Computed values

DFT (r2SCAN) run on TiC (Fm-3m), interstitial Fe finished: QTAIM atomic charge q(Fe) = 0.46 e, μ(Fe) = 1.69 μ_B, defect relaxation volume = 18.2 Å³, nearest Fe–C separation = 1.88 Å, nearest Fe–Ti separation = 2.21 Å
DFT (r2SCAN) run on Ta (tantalum) (Im-3m), substitutional Fe dopant finished: QTAIM atomic charge q(Fe) = -0.70 e, μ(Fe) = 1.73 μ_B, defect relaxation volume = -7.0 Å³, nearest Fe–Ta separation = 2.78 Å
DFT (r2SCAN) run on HfC (Fm-3m), Fe migration by the vacancy mechanism, on Hf's site, paired with a vacancy of Hf finished: Bader charge on Fe in the most stable configuration = 0.97 e, m_Fe, lowest-energy state = 2.94 μ_B, relaxation volume in the lowest-energy state = -3.0 Å³, shortest Fe–C interatomic distance in the most stable configuration = 2.08 Å
DFT (r2SCAN) run on TiSi2 (Cmcm), Fe migration by the vacancy mechanism, on Ti's site, paired with a vacancy of Ti, axes a < c < b finished: Bader charge on Fe at the saddle point = -0.38 e, m_Fe at the TS = 1.44 μ_B, transition-state relaxation volume = 7.5 Å³, minimum Fe-Si distance at the transition state = 2.18 Å, minimum Fe-Ti distance at the transition state = 2.81 Å
DFT (r2SCAN) run on Rh (rhodium metal) (Fm-3m), (111) cleavage through a layer of substitutional Fe on Rh sites, Γ_Fe = 4.0 nm⁻² (1 per 4 primitive 2D cells), cell charge q = 0, cut between atomic planes spaced by 2.19 Å, post-cleavage state with Fe on the geometry-optimized surface (remark: r2SCAN probably overstates the clean faces' magnetism) finished: QTAIM atomic charge q(Fe) = 0.71 e, nearest Fe–Rh separation = 2.629 Å, z(Fe) − z(topmost host atom) = -0.02 Å, μ(Fe) = 3.44 μ_B
DFT (r2SCAN) run on OsAl (Pm-3m), Fe-on-Os substitution finished: QTAIM atomic charge q(Fe) = -0.12 e, μ(Fe) = 2.70 μ_B, defect relaxation volume = 0.1 Å³, nearest Fe–Al separation = 2.66 Å, nearest Fe–Os separation = 2.94 Å